DFT results

Crystal	System	Theory	Remark	Ga 2p binding energy minus its mean value in the defect-free film (averaged over 14 Ga sites) [eV]	Ga 2p XPS binding-energy shift from the element's average in the defect-free film (lowest of 14 sites occupied by Ga) [eV]	Ga 2p core-level shift (CLS) from the mean Ga 2p BE of the defect-free film, maximum across the 14 sites that are Ga [eV]	Relative Ga 2p binding energy (Ga mean in the defect-free film set to zero), mean across the 9 sites with 3 O + 1 H coordination [eV]	Relative Ga 2p binding energy (Ga mean in the defect-free film set to zero), mean across the 4 sites with 4 O + 1 H coordination [eV]	Zn 2p binding energy minus its mean value in the defect-free film (averaged over 8 Zn sites) [eV]
a-InGaZnO4 cooled at a rate of 270 × 10¹² K/s	nearest metal to an H on metal at an O vacancy holding one H (charge +1)	HSE06 ΔSCF on r2SCAN geometries	not checked against measurements; a learned potential made the glass; without the cell's charged background, about 0.2 eV higher per unit of positive charge; some sites include a lasting rearrangement of the glass	0.02	-0.81	0.73	-0.08	0.32	0.24